Task: estimate the SevenNet-l3i5 (machine-learned potential) result for a two-dimensional crystal of H<sub>4</sub>MgMnO<sub>4</sub> (remark: not the ground state; doubtful: the cell and its end members may not have kept one structure).
Answer: E<sub>mix</sub> (reference: H<sub>2</sub>MgO<sub>2</sub> and H<sub>2</sub>MnO<sub>2</sub> sheets of the same type) 1.048 meV per atom